Simulation summary

Crystal; Symmetry; System; Functional; Shear modulus [GPa]; Young's modulus [GPa]
V3CO3; Pm-3m; -; PBE; 146; 368
LiAlSi; F-43m; -; r2SCAN+rVV10; 62; 142
elpasolite Cs2NaScF6; -; no spin; r2SCAN; 22; 55
AcF3; P6_3/mmc; -; r2SCAN; 36.9; 100
Ti4VOs2Cu; P4/mmm; no spin; r2SCAN; 65; 175
graphite fluoride (CF); P-3m1; -; r2SCAN+rVV10; 62; 151
1T-HfTe2; P-3m1; -; r2SCAN+rVV10; 21; 50
Sc2Be15Zn2; R-3m; -; PBE; 114; 255